Calculated properties

Within r2SCAN on HSE06 geometries, Li on Zn's site next to a vacancy of Zn in wurtzite ZnO (P63mc) (charge -2, spin 1/2, about C1 symmetry, nucleus: Zn with 4 O at 1.94 to 1.99 Å, 3.48 Å from the atom with the most spin) is found to have a quadrupole coupling eQVzz/h of ⁶⁷Zn of -6.89 MHz and a net spin on the atom (in its Voronoi cell) of -0.001 electrons.